- LaRhGe (001) (space group No. 12), thickness t = 10.4 Å: DFT (r2SCAN) average nearest-neighbor distance ⟨d$_{NN}$⟩ 2.531 Å, distance between the top and bottom atomic planes of the slab 8.309 Å, minimum interatomic distance 2.457 Å
- In3AlP2Sb2 (space group Fmm2), neutral Sb vacancy, 32-atom cell: DFT (r2SCAN) total magnetization of the cell 1 μB, highest spin magnetic moment among all atomic sites 0.165 μB
- chromium disilicide (010) (space group No. 70), thickness t = 9.5 Å: LAK (remark: doubtful) highest spin magnetic moment among all atomic sites 2.105 μB
- BeZnS$_2$ (space group No. 31): PET-OMat-S (machine-learned potential) ΔH$_f$ -0.92 eV/atom
- Zr$_2$TaRh (110) (space group No. 123), thickness t = 9.3 Å: WC (remark: doubtful: it includes the strain energy of another functional's geometry) E$_{surf}$ 1.98 J/m2
- Ca4Mg (space group P-421c): DFT (r2SCAN) atomic volume 39.8 Å3/atom
- HfPd$_5$Zn (space group No. 123), point defect $\mathrm{Va_{Hf}}^{×}$, 28-site supercell, all Δμ = 0 relative to the elemental phases: hybrid DFT (HSE06) (remark: doubtful: it includes the strain energy of another functional's geometry) energy of formation 5.76 eV
- Hf2Pt3Pd3 (space group P63/mmc): mBEEF density of states within about 0.4 eV of the Fermi energy 0.177 states/eV per atom
- Mg5Ag4Cu (space group P4/mmm): DFT (r2SCAN) a-axis lattice constant 3.255 Å, lattice constant c 16.46 Å, volumetric mass density 5.869 g/cc, average nearest-neighbor distance ⟨d$_{NN}$⟩ 2.818 Å, minimum interatomic distance 2.750 Å
- Hf2ZrSnSe8 (space group P2/m), Sb substituting for Se (site 3 of 4), 1 in 16: MS0 (remark: doubtful: it includes the strain energy of another functional's geometry) energy of substitution 1.67 eV
- beryllium diphosphide (001) (space group No. 15), thickness t = 7.5 Å: hybrid DFT (HSE06) computed direct gap E$_g$,dir 1.444 eV
- ZnMoF$_6$, point defect $\mathrm{Nb_{Mo}}$ in a sheet, 1 in every 4 substituted: HISS electron affinity 6.26 eV